{"formula": "ZrSi", "sg": "F-43m", "xc": "LAK", "remark": "doubtful: it includes the strain energy of another functional's geometry", "total energy with respect to the Cmcm structure [meV per atom]": 1234}